The (11$\bar{2}$0) surface plane of rhombohedral ordered In$_{0.6}$Ga$_{0.2}$Al$_{0.2}$Sb [No. 160] (film 9.0 angstroms in thickness) was studied in DFT (PBE), where its electron affinity χ equals 3.86 eV.